DFT results

Compound & Symmetry & Case & Method & Remark & Result \\
\hline
Fe interstitial within a freestanding 1T-PtSe2 monolayer & - & - & rev-vdW-DF2 & - & most stable charge with Fermi level in mid gap 0.00 e \\
Si2N2O & - & recoiling N atom, sinoite structure, axes c < b < a, bonded to 3 Si, 200-atom cell at 0 K, kicked about 3° off [010], 26° from pointing at a bonded neighbour, on a line that passes 0.6 Å from the N atom 2.8 Å ahead, one trajectory after a recoil of 27.1 eV & r2SCAN molecular dynamics & - & time of the highest potential energy 41.3 fs; distance of the struck atom from its site (at the highest potential energy) 2.65 Å; closest N-N approach in the cell 1.35 Å; closest N-O approach in the cell 2.15 Å; closest N-Si approach in the cell 1.19 Å; closest O-O approach in the cell 2.70 Å \\
CH3CHCH2* → CH3CCH2* + H* on Hf/N-terminated HfN(100) & - & - & RPBE//rev-vdW-DF2 & not checked against measurements & reaction energy (each species adsorbed separately) 0.19 eV \\
H3O⁺-assisted hydrolysis of Si(OH)3–CH3 (a cluster mimicking low-k organosilica) at the Si–C bond in water & - & no additional explicit waters, 1 M etchant, direct pathway without adduct formation & ωB97M-V/SMD//B3LYP-D4 & this method missed its lab check; with so few waters the separated reactants lie too high, so the etchant seems too reactive & Gibbs energy of the first transition state relative to the separated reactants (H transfer, 25 °C) 123.2 kJ/mol; Gibbs energy of the intermediate relative to the separated reactants (with the bond whole, 25 °C) 100.7 kJ/mol; Gibbs energy of the second transition state relative to the separated reactants (Si-O forms and Si-C breaks, 25 °C) 114.6 kJ/mol; Gibbs energy of the product complex relative to the separated reactants (25 °C) -39.0 kJ/mol \\
wurtzite gallium(III) nitride & P63mc & interstitial Li atom next to a Mn-for-Ga substitution (Li_{i}–Mn_{Ga}), charge +1, spin 2, about C1 symmetry, nucleus: Mn with 4 N at 1.91 to 2.13 Å and 1 Li at 2.35 Å, part of the defect and with the most spin & r2SCAN on HSE06 geometries & - & net spin on the atom (in its Voronoi cell) 3.703 electrons \\
rutile titania & - & Ni-for-Ti substitution (Ni_{Ti}), charge +2, spin 1, about Cs symmetry, nucleus: Ni with 6 O at 1.85 to 1.87 Å, part of the defect, 1.86 Å from the atom with the most spin & DD-PBE0 on HSE06 geometries & transition-metal guests' couplings missed their lab check; a lower, rearranged state exists; the ground state is unsure; much of the isotropic part may be the PAW potential's error; the orbital term is left out, and may be large & isotropic ⁶¹Ni hyperfine coupling a 16.3 MHz \\
Sn interstitial in a-WSi2 & - & initial guess: largest voids, structure relaxed, mean across sites & PBEsol on r2SCAN geometries & not checked against measurements; a learned potential made the glass & solution energy (against bulk Sn) 1.01 eV \\
wurtzite Al0.67Sc0.33N(0001) capacitor with short-circuited Mo(110) electrodes & - & 8 cation planes thick, ordered alloy with zigzag chains of the rarer cation, bcc Mo strained to fit the film, single domain, with Mg in place of all the outermost cations at its top interface & spin-polarized r2SCAN+rVV10 on geometries relaxed without spin & not checked against measurements; an interface reacted & energy difference between the polarities (polarized up minus down) 0.98 J/m² \\
Si2Cl6 at Ni-terminated Ni2Si(100) (δ phase, b < a < c axis convention) precovered by 3.8 CO per nm² & - & periodic surface cell of 1.05 square nanometres & rev-vdW-DF2 & - & longest Cl-Si bond length within the adsorbate 2.06 Å; Si-Si bond length within the adsorbate 2.37 Å \\
a-SiCN:H (21 at.% H, Si46N32C26H28) & - & reaction Si-H + HCl → Si-Cl + H2 of one molecule with one Si-H bond, attack at a single representative 1.5 Å bond, on a four-coordinate Si with H at 1.50 Å and C at 1.82, 1.84 and 1.88 Å, departing H bound to 1 Si & rev-vdW-DF2 on r2SCAN+rVV10 geometries & barely checked against measurements; the glass is a bond-switching model; other bonds change too; this glass's gap and easiest reactions may be those of defects; probably about 0.2 eV too low, to judge by coupled cluster on molecules & transition-state energy (relative to the free gas and the empty glass) 1.14 eV; activation barrier (from the molecule's lowest state beside the bond) 0.48 eV \\
the reaction CH3CH(CH3)NH* → CH3CH(CH3)N* + H* on Al/Cu-terminated θ-CuAl2(101) & - & - & rev-vdW-DF2 & not checked against measurements & reaction energy (each species adsorbed separately) -0.01 eV \\
near-interface V_O–N defect in the o-HfO2(100)/a-SiO2 stack & - & d = 0.7 Å from interface 1, in the o-HfO2 region & DFT (r2SCAN) & one site in one model; shallow levels aren't counted; the defect moves or rebonds away from this site; includes a wider rearrangement of the stack; a more oxidized form may be more stable; its depth differs with its charge & stable charge with the Fermi level at the VBM of orthorhombic HfO2 5 e; stable charge with the Fermi level at the CBM of orthorhombic HfO2 -1 e \\
HfZrO4 & Pc & Ga on Hf's site next to Y on Hf's site, polar orthorhombic phase, Hf and Zr in alternate (001) planes, charge -1, spin 1/2, about C1 symmetry, nucleus: Ga with 6 O at 1.95 to 2.10 Å, part of the defect, 1.95 Å from the atom with the most spin & hybrid DFT (HSE06) & a lower, rearranged state exists; the isotropic part lacks core polarization & principal ⁶⁹Ga hyperfine value (smallest in size) -108 MHz; principal ⁶⁹Ga hyperfine value (middle in size) -110 MHz; principal ⁶⁹Ga hyperfine value (largest in size) -113 MHz \\
the Σ9 (221)[1-10] symmetric tilt grain boundary in fcc Ag & - & pulled along its normal at 0 K with the lateral lattice held, 80-site bicrystal 5.8 Å across at its narrowest with boundaries 14 Å apart, 450 eV cutoff, strain counted from the clean bicrystal's length & DFT (r2SCAN) & not fully relaxed & radius of the largest void, to the nearest nucleus (at 24% strain) 4.0 Å; largest lateral slip between neighbouring atoms (at 24% strain) 2.5 Å \\
bare Ge(100), with buckled dimers (p(2×2)) & - & Zr atom (in Cl3Zr; bonded to 3 Cl, and to 3 Ge of the surface) of the adsorbed product of the step ZrCl4 → ZrCl3* + Cl*, coverage 0.78 per nm² & r2SCAN ΔSCF on r2SCAN+rVV10 geometries & not checked against measurements; the product may have lower forms; less sure, as electrons probably drifted into a level that the hole pulls down; less sure for a transition metal in a compound & core-level Zr 3d5/2 binding-energy shift (relative to Zr bonded to 4 Cl in gaseous ZrCl4) -3.76 eV; final-state (screening) part of the Zr 3d5/2 shift (relative to Zr bonded to 4 Cl in gaseous ZrCl4) -2.80 eV \\
NbOI2-type TaOI2 monolayer & - & high-symmetry nonpolar form, at the FE lattice parameters & DFT (PBEsol) & not checked against measurements; it has no polar well & energy relative to the polar form 0.0 meV per 8-atom cell \\
orthorhombic rhodium silicide (RhSi) & Pnma & dissolved Na, chemical potentials bounded by the elemental phases or spontaneous vacancy formation, competing compounds not considered & PBEsol on r2SCAN geometries & not checked against measurements & equilibrium activation energy of diffusion as an interstitial, from its most stable site (Rh-rich) 3.88 eV; equilibrium activation energy of diffusion as an interstitial, from its most stable site (Si-rich) 3.71 eV \\
Ni(NO) adsorbed on Ni/Si-terminated NiSi(010) (axes b < a < c) & - & - & rev-vdW-DF2 & - & net Bader charge on the adsorbate -1.88 e; work function change on adsorption (one adsorbate per 1.16 nm²) 0.33 eV; highest harmonic wavenumber of the adsorbate 752 cm-1 \\
cubic yttrium(III) oxide & Ia-3 & Sn-for-Y substitution (Sn_{Y}), charge 0, spin 1/2, on the Y site with 6 O at a mean 2.28 Å, about S6 symmetry, nucleus: O with 3 Y at 2.26 to 2.33 Å and 1 Sn at 2.27 Å, 2.27 Å from the atom with the most spin, mean of 6 alike & r2SCAN on HSE06 geometries & this charge is never the stable one; in a test radical the isotropic part was over 25% off the all-electron value & isotropic ¹⁷O hyperfine coupling a -74.3 MHz; axial ¹⁷O hyperfine coupling b (A∥ = a + 2b) -10.6 MHz \\
interstitial Rh in a-C:H (36 at.% H) & - & charge state 0, averaged over cells & DFT (r2SCAN) & not checked against measurements; the glass is a bond-switching model & barrier to migrate 10 Å from its lowest site 2.51 eV \\
zinc blende Al0.75Sc0.25N with C on 2.08% of the anion sites and O on 2.08% of the anion sites & - & stress-free, one quasi-random Al36Sc12CN46O cell & r2SCAN+rVV10 & - & volume per cation site 22.67 Å³ \\
amorphous phase of In-Ga-Zn-O with 2:1:3 cation stoichiometry & - & O atom (bonded to 2 In and 2 Zn at 1.88 to 2.16 Å), quenched sample no. 6, free of defects & LAK on r2SCAN geometries & such values missed their lab check; a learned potential made the glass & quadrupole coupling C_Q of ¹⁷O 0.73 MHz \\
third intermediate in the aqueous cleavage of the Si-N bond of SiF3-NHBH2 (a cluster model of SiBN) by water (helped by H3PO4) & - & 3 further explicit waters, etchant at 1 mol/L, associative path; at this point: adduct & B3LYP-D4/C-PCM & - & Si-N distance (bond to the leaving group) 2.013 Å; Si-O distance (new bond) 1.653 Å; angle between the new bond and the bond to the leaving group 87 degrees \\
bare θ-TaN(0001), ending in Ta & - & O atom (in C6MoO6; bonded to C; one of 2 alike) of reacted Mo(CO)6 (split into C5MoO5 (on Ta) and CO (on Ta)), coverage 1.12 per nm² & r2SCAN+rVV10 & the surface is metastable, as it has a lower form; other products may be lower & bond length O-C 1.14 Å; height above the adsorbate-free surface's top heavy atom 4.3 Å \\